LiCo6Ge6 (#191) by r²SCAN => E_form -0.12 eV atom⁻¹
ordered MgSe0.5S0.5 (#115) by G₀W₀@r2SCAN (with r2SCAN's spin-orbit coupling added) => calculated lowest direct G₀W₀ quasiparticle gap including SOC 4.81 eV, calculated minimum direct gap minus fundamental gap from G0W0 with spin-orbit coupling 0.00 eV
Dy2SiO5 (#15), gap: HSE06, wavelength: 589, thickness: 500 by r2SCAN with independent particles and HSE06's gap, at 589 nm (remark: 4f levels left out) => refractive index n at 589 nm (below the direct band gap) 1.80, double refraction at 589 nm (if that is longer than the direct-gap wavelength) 0.025
Ba3GaN3 (#176) by HSE => calculated smallest direct gap 1.32 eV, D_calc 5.43 g/cm³, energy above the convex hull of competing phases 7 meV per atom
Lu2O2(O2) (#12) by HSE => calculated band gap 5.93 eV
Ti3GaN (Cmcm) by r2SCAN with the coupling to phonons => r2SCAN electronic specific heat coefficient γ, including any spin-orbit correction 9.13 mJ/(mol K²)
HgGa4Sb4Te (#160) by r2SCAN+rVV10 => incompressibility 53 GPa
TbHBr2 (#194) by DD-r2SCANH (remark: 4f levels left out) => calculated band gap 5.73 eV
Sr2P2Se6 (#14), temperature: 300, mass of: Sr, mass: 118.7 by Boltzmann equation in r2SCAN+rVV10, with Sr's mass set to 118.7 => directionally averaged κL at room temperature from the r2SCAN phonon BTE with one element's mass altered 1.24 W m-1 K-1, largest principal value of the r2SCAN BTE lattice thermal conductivity tensor at room temperature with the mass of one element artificially altered 1.46 W m-1 K-1, minimum over directions of the lattice thermal conductivity κl at room temperature from r2SCAN Boltzmann transport with mass substitution on one element 1.12 W m-1 K-1, r2SCAN-BTE phonon thermal conductivity anisotropy factor (highest/lowest direction) at room temperature after changing the atomic mass of one element 1.30, κ_lat (avg., isotopically pure, 300 K, r2SCAN-BTE, mass of one element modified) 1.24 W m-1 K-1, mean relative phonon linewidth at room temperature (BTE, r2SCAN, one element's mass changed) 1.88 %
CuHgSe2 (#122) by HSE => volume 24.5 Å^3/atom
CaGa (#63), (010) face by r2SCAN+rVV10 => E_surf 0.63 J m-2
MnInAlS4 (#82) by r2SCAN+rVV10 => calculated Kane energy parameter of the lowest vertical band-to-band transition 1.10 eV